DFT results

formula, theory, remark, mean m_n* [m0]
amorphous In-Mg-Zn oxide (In:Mg:Zn = 3:1:2), hybrid DFT (HSE06), a learned potential made the glass; not checked against measurements, 0.252